{"formula": "EuBr2", "sg": "P-3m1", "xc": "r2SCAN+rVV10", "magnetisation [T]": 0.77}